Computed values

PdNiGeSi in #25, (110) facet, d_slab = 7.0 Å
functional: SevenNet-0 (machine-learned potential)
surface formation energy: 0.53 J/m2

MgSiO3 in C2/m, (100) surface, 18.9 Å film
functional: rigid-ion Morse (force field)
surface formation energy: 0.89 J/m2

Co3Al4 in Cm, (010) surface, 4.1 Å film
functional: LDA
remark: doubtful: it includes the strain energy of another functional's geometry
surface formation energy: 2.52 J/m2

NbNiSi in #216, (110) facet, d_slab = 6.0 Å
functional: PBE
surface formation energy: 1.86 J/m2